O_i near SiO2 on polar-face 4H-SiC (model 3), 0.3 Å into the 4H-SiC from interface 1, the Si face, (0001), of 4H-SiC against SiO2, bonded to 2 Si at charge 0, bonded to 2 Si at charge -2 by HSE06 hybrid DFT (remark: one site in one model; the defect moves or rebonds away from this site; its depth differs with its charge; this method missed its lab check) -> E(0/-2) − E_V in terms of the 4H-SiC valence band edge 1.61 eV, 0/-2 defect level measured down from the conduction-band bottom of 4H-SiC 1.52 eV, Fermi level above the amorphous SiO2 VBM at which charge states 0 and -2 have equal formation energy 4.22 eV, depth of the (0/-2) defect level below the conduction band edge of amorphous SiO2 3.25 eV
fourth transition state in the aqueous oxidation of the Si-Si bond of SiF3-SiH2SiH3 (a cluster model of silicon) by HO2⁻, 3 further explicit waters, etchant at 1 mol/L, multistep oxidation; at this point: 2 Si-O bonds form, Si-Si breaks, O-O breaks and H transfer by B3LYP-D4/C-PCM -> internuclear distance of the scissile Si–Si bond to the leaving group 2.462 Å, absolute value of the imaginary frequency 399 cm-1
reaction Al(CH3)2Cl* → Al(CH3)Cl* + CH3* on Al-terminated γ-TiAl(110) precovered with 17.5 F per nm², supercell area of 1.37 nm² by rev-vdW-DF2 (remark: this method missed its lab check on clean surfaces' barriers; the surface itself rearranges; the layer has a lower arrangement that the search missed; the barrier may be too high, as the path starts above the reactants' lowest state; the search may have missed a lower arrangement of the layer; may include a further rebuilding of the surface; DFT didn't follow the whole path) -> activation barrier relative to the adsorbed reactant 1.23 eV
an extra O atom in amorphous W39Si23N38, in one cell, at the highest saddle of the easiest endless path, with nearby atoms Si 1.70, Si 1.76, Si 1.83, W 2.42 Å away, without zero-point energy by RPBE on rescaled r2SCAN geometries (remark: not checked against measurements; a cell of the glass isn't fully settled; the settled glass's own saddles weren't calculated, which makes the barrier unsure; a lower path may have been missed; for H in metallic glasses such barriers are mostly above the measured ones; a learned potential made the glass) -> overall activation barrier per atom for permeation from triplet O2 in the gas phase 0.25 eV
clean Re(0001) single-crystal surface, ordered monolayer of the thiol C8H18S (R-SH → RS* + ½ H2, R = octyl), packing density 3.81 molecules/nm², 1 per supercell by optB88-vdW on rev-vdW-DF2 geometries (remark: not checked against measurements; noisy by about 0.05 eV) -> substrate workfunction (WF) before SAM deposition 5.26 eV
HfN (hafnium nitride) [Fm-3m, no. 225], free-standing 0.44 nm diameter [100] nanowire, 6-atom Hf3N3 repeat unit, axial transport at 300 K by PBEsol + non-self-consistent spin-orbit coupling on rescaled r2SCAN geometries (remark: not checked against measurements; run without spin, though it may be magnetic) -> ballistic quantum conductance at ΔE_F = -0.2 eV 1.00 G₀, ballistic quantum conductance at ΔE_F = -0.1 eV 1.01 G₀, ballistic quantum conductance at ΔE_F = +0.1 eV 1.96 G₀, ballistic quantum conductance at ΔE_F = +0.2 eV 2.00 G₀
antipolar orthorhombic (Pbca) ZrO2 with Ba on 6.25% of the cation sites and Nb on 12.5% of the cation sites, stress-free, one quasi-random Zr26Nb4Ba2O64 cell by HSE06 on r2SCAN+rVV10 geometries (remark: not checked against measurements) -> computed band-gap energy (counting any defect levels) 3.88 eV
Ru(0001) with 0.25 ML of O in hcp hollows, (2×2), gain peak (mostly the C-H stretch of CH3 bonded to N; the 3rd highest in wavenumber of 3 such) in the infrared difference spectrum (after less before, reacting groups only, field normal to the surface, 20 cm-1 line width) of the step Hf(NMe2)4 → Hf(NMe2)3* + NMe2*, 1.0 nm² surface cell by r2SCAN+rVV10 (remark: such values missed their lab check in r2SCAN+rVV10; the product may have lower forms) -> harmonic frequency ω 2715 cm-1
CoAl [Pm-3m], under a constant hydrostatic pressure of 8 GPa, in tension along [111], other stresses relaxed, stress and strain counted from the hydrostatic state by r2SCAN meta-GGA (remark: run without spin, though a magnetic state lies lower at the highest stress) -> stiffness of the softest long-wavelength acoustic mode at a tensile strain of 20% 25.5 GPa
non-crystalline Ga-Zn oxide of metal composition Ga:Zn = 1:2, Zn atom (bonded to 4 O; 3.99 Å from the defect) at an O vacancy (charge +2; the missing O was bonded to 1 Ga and 2 Zn; nearest metals Zn at 1.9 Å, Ga at 2.2 Å, Zn at 2.6 Å, Ga at 3.2 Å and Ga at 3.9 Å) by r2SCAN meta-GGA (remark: not checked against measurements; a learned potential made the glass; includes a lasting rearrangement of the glass; without the cell's charged background, about 0.2 eV higher per unit of positive charge; with the core hole its sign may differ) -> initial-state Zn 1s core-level binding energy shift relative to the Zn average in the defect-free film -0.54 eV, initial-state contribution to the Zn 1s binding energy shift, referenced to the same atom with no defect present -0.04 eV
HfZrO4 (hafnium zirconium oxide) [Pc, no. 7], W dopant on a Hf site next to the O self-interstitial (W(Hf)–O(i)), polar orthorhombic phase, Hf and Zr in alternate (001) planes, charge -1, spin 1/2, about C1 symmetry, nucleus: W with 7 O at 1.85 to 2.24 Å, part of the defect and with the most spin by PBEsol on HSE06 geometries (remark: transition-metal guests' couplings missed their lab check; the orbital term is left out, and may be large; the isotropic part lacks core polarization) -> axial hyperfine parameter b for ¹⁸³W (with A∥ = a + 2b) -32.6 MHz
bare RuAl(110), ordered monolayer of the thiol C12H26S (R-SH → RS* + ½ H2, R = dodecyl), 3.19 molecules per nm², 2 per cell by BEEF-vdW on rev-vdW-DF2 geometries (remark: not checked against measurements; r2SCAN+rVV10's magnetism here may be an artefact) -> average reaction energy per adsorbate (uncoated surface and gas as reference, negative = favourable) -2.43 eV, substrate workfunction (WF) before SAM deposition 4.91 eV
amorphous InGaZnO4, Ga atom (bonded to 4 O; 3.91 Å from the defect) at an O vacancy with one H 3.4 Å away (charge -1; as H on metal; the missing O was bonded to 3 In and 1 Ga; the metals nearest to the vacant site are Ga at 1.5 Å, Zn at 1.9 Å, Ga at 2.2 Å, Zn at 3.2 Å and Ga at 3.3 Å) by r2SCAN meta-GGA (remark: not checked against measurements; a learned potential made the glass; metals trap two of the electrons, and in HSE06 such forms are almost never as stable as charge +1; without the cell's charged background, about 0.2 eV higher per unit of positive charge; with the core hole its sign may differ) -> initial-state Ga 1s core-level binding energy shift relative to the Ga average in the defect-free film -0.40 eV, initial-state contribution to the Ga 1s binding energy shift, referenced to the same atom with no defect present -0.31 eV
Sb-doped Σ5 (310)[001] symmetric tilt grain boundary of bcc Mo, one solute per 0.78 nm² of boundary area by RPBE (remark: only its sign in r2SCAN was checked against measurements) -> Rice-Wang embrittlement energy per solute atom, signed negative for embrittlers and positive for cohesion enhancers, solute not redistributed after cleavage -2.40 eV
a-Si3N4 surface model with NH2 and NH terminations (areal densities of 4.3 and 4.3 nm⁻², respectively), band of the rock of NH2 bonded to Si (the higher in wavenumber of 2 such; one mode per cell) at the reacting site after the step N-H* + Hf(NMe2)4 → N-Hf(NMe2)3* + HNMe2, 1.2 nm² surface cell by rev-vdW-DF2 (remark: not checked against measurements; one small patch, and a learned potential made the glass; the product may have lower forms) -> IR intensity per cell with the field normal to the surface 13 km/mol
2H-MoTe2 (P63/mmc) with V on 12.5% of the Mo sites (1.6×10²¹ cm⁻³), bulk layered crystal, periodic array of neutral dopants, at the undoped r2SCAN+rVV10 lattice, no spin-orbit coupling by HSE06 on r2SCAN+rVV10 geometries (remark: not checked against measurements; the valence band edge is ill-defined) -> computed minority-spin in-gap impurity band centroid above the valence band edge 0.37 eV, computed minimum energy E_min of the impurity-derived minority-spin gap states (vs. VBM) 0.31 eV, computed highest energy of the dopant-induced gap band in the minority spin channel with respect to the VBM 0.58 eV, percentage occupancy of the spin-down (minority) impurity band in the gap 0.0 %, V site-projected character of the minority-spin impurity band (IB) within the bandgap 9 %, combined contribution of the sites adjacent to the V dopant to the spin-minority defect band in the gap 19 %